| crystal | space group | case | method | remark | result |
|---|---|---|---|---|---|
| CaGe₄O₉ | No. 5 | +1% biaxial strain parallel to (010) | r2SCAN | - | volume per atom 12.3 A^3/atom |
| Cs₃ScF₆ (cesium hexafluoroscandate) | No. 225 | - | r2SCAN | - | volume per atom 22.3 A^3/atom |
| FeCo3 | P-6m2 | - | HSE06 | doubtful | enthalpy of formation 0.01 eV atom⁻¹ |
| Ba5Se4Te | I4/m | - | r2SCAN | - | enthalpy of formation -2.32 eV atom⁻¹ |